Simulation summary

Compound  Space group  System  Method  Integrated spin density summed over all Co sites [electrons]  Integrated spin density summed over all O sites [electrons]  Integrated spin density summed over all Zr sites [electrons]
monoclinic ZrO2  P21/c  Co on Zr's site, charge -2, spin 3/2, about C1 symmetry  PBEsol on HSE06 geometries  2.60  0.36  0.04